Simulation summary

SnGeSi$_{2}$O$_{8}$ (Pm, no. 6), superlattice with 1/1 periodicity by MACE-MPA-0+D3(BJ) (machine-learned potential) => formation enthalpy -2.31 eV per atom
Cs$_{2}$Pb$_{2}$Br$_{3}$Cl$_{3}$ (R-3m, no. 166), superlattice with 2/2 periodicity by PET-OMat-S (machine-learned potential) => formation enthalpy -1.57 eV per atom
Mn3Fe3Ge2 (P-6m2) by DFT-PBEsol => N(E) within ~0.4 eV of E$_{F}$ 0.996 states/eV per atom, spin polarization ratio near the Fermi energy 6.27 %, largest on-site spin moment 1.663 Bohr magnetons
Hg2Cd2SeSTe2 (Pmm2, #25), 1:1 superlattice by PET-OMat-S (machine-learned potential) => V/N 32.4 Å³/atom